DFT results

r2SCAN ΔSCF on r2SCAN+rVV10 geometries run on amorphous HfO2 with 6.7 OH groups/nm², surface Hf atom (bonded to 6 O, and to S of the adsorbate; 3.3 Å below the adsorbate-free surface's top heavy atom) beside intact adsorbed H2S, coverage 0.84 per nm² (remark: its lab check passed, but had no case like this; one small patch, and a learned potential made the glass; less sure for a transition metal in a compound) finished: ΔBE(Hf 4f7/2) vs. the substrate peak = 0.25 eV, initial-state Hf 4f7/2 chemical shift referenced to the substrate signal = 0.18 eV, Hf 4f7/2 final-state shift vs. the substrate line = 0.07 eV